DFT results

compound, space group, system, method, remark, result
MgZnMo₂N₄, "P-3m1, trigonal", under uniaxial strain of -3.6% in the [0001] direction, PBEsol, -, hole effective mass (harmonic mean over directions) 0.614 m_e; energy difference ΔE with respect to the unstrained lattice 24.32 meV atom⁻¹; σ_uniaxial (tensile > 0) -22.47 GPa
Y2NiZnO6, R-3, -, PBEsol, doubtful, hole effective mass (harmonic mean over directions) 2.667 m_e